a-HfO₂ with a surface OH coverage of 6.7 per nm², reaction O-H* + HfCp(NMe2)3 → O-Hf(C5H5)(NMe2)2* + HNMe2 (HfCp(NMe2)3 = (cyclopentadienyl)tris(dimethylamido)hafnium) at a full inhibitor layer of 1-hexyne (bound by BuCCH + OH* → C6H9* + H2O; 5.0 per nm²), less one molecule per cell,, 1.19 nm² supercell, gas pressure 10 Pa by transition-state theory on rev-vdW-DF2//r2SCAN+rVV10 (remark: not checked against measurements; from a constrained structure, not a true saddle; one patch of a glass that a learned potential made; with estimated vibrations) → E_a(from adsorbed state, 250 °C) in the Arrhenius rate law 3.68 eV, log10(k/s⁻¹) from the adsorbed state at 250 °C -27.4, log10 of the probability of reaction per gas-surface collision at 250 °C -41.0
bare Ru(0001) surface, reaction HfCl4 → HfCl3* + Cl* at a full inhibitor layer of (dimethylamino)dimethyl(octyl)silane (bound by SiMe2(nOct)(NMe2) → SiC12H28N* + ½ H2; 1.9 per nm²), less one molecule per cell,, 1.57 nm² supercell, gas pressure 10 Pa by transition-state theory on r2SCAN+rVV10 (remark: not checked against measurements; from a constrained structure, not a true saddle; the inhibitors move aside, over an unknown barrier; the rate leaves out the wait in a deeper state, so may be far too fast; the reference layer relaxed to a lower form; the top may be a constrained point on the way into the layer; with estimated vibrations) → common logarithm of the rate coefficient for the reverse process (per second) at 250 °C -7.2, log10 of the probability of reaction per gas-surface collision at 250 °C 0.0
bare W(110), inhibitor layer of (dimethylamino)dimethyl(3,3,3-trifluoropropyl)silane (bound by SiMe2(C2H4CF3)(NMe2) → SiC6H13NF3* + CH3*), 1.48 nm² cell by r2SCAN+rVV10 (remark: this method missed its lab check on layers' densities and losses; this form may be reached only by further steps) → saturated surface coverage, with filling stopped when sites run out or the energy gain per further molecule is more than 0.7 eV below that of the first 1.3 molecules per nm²
a-SiO₂ with a surface OH coverage of 4.1 per nm², reaction O-H* + Ru(EtCp)2 → O-Ru(EtCp)* + EtCpH (Ru(EtCp)2 = bis(ethylcyclopentadienyl)ruthenium) at a full inhibitor layer of CF3COOH (bound by CF3COOH + OH* → C2O2F3* + H2O; 3.4 per nm²), less one molecule per cell,, 1.45 nm² supercell, gas pressure 10 Pa by transition-state theory on ωB97M-V//r2SCAN+rVV10 (remark: not checked against measurements; one patch of a glass that a learned potential made; the separated products may be too high; the slab has a lower form; with estimated vibrations) → log10 of the desorption rate constant of the gaseous product in s⁻¹ at 250 °C 12.5